First-principles data

| crystal | space group | method | surface energy [J/m2] |
|---|---|---|---|
| (1 0 0)-oriented Li2Pd2H3 surface | Cmmm, No. 65 | DFT (r2SCAN) | 0.9 |